Formula & Symmetry & Case & Theory & Result \\
\hline
Ru & P63/mmc & ordered alloy with W on 1 of 16 Ru sites, neutral Ru15W cell of symmetry P-6m2 & r2SCAN & average lattice parameter a referred to the host unit cell 2.711 Å; average lattice parameter c referred to the host unit cell 4.281 Å \\
molybdenum & Im3̄m & ordered substitutional alloy with Au occupying 1/16 of the Mo sites, neutral Mo15Au cell of symmetry Pm-3m & RPBE & average lattice parameter a referred to the host unit cell 3.185 Å \\